DFT results

Mo(110)-(2×1)-O (θ = 1/2, 3-fold hollow sites), surface Mo atom (bonded to O and 10 Mo, and to O of the adsorbate; 1.1 Å below the adsorbate-free surface's top heavy atom) beside intact adsorbed SiMe3(OMe), coverage 0.89 × 10¹⁴ cm⁻²
functional: r2SCAN+rVV10
remark: at best metastable, as a reacted form is lower
bond distance R(Mo–O): 2.06 angstrom
length of the shortest molybdenum–molybdenum bond: 2.60 angstrom
Mo-Mo bond length (max): 3.23 angstrom
Mo–O(ads) bond length: 2.47 angstrom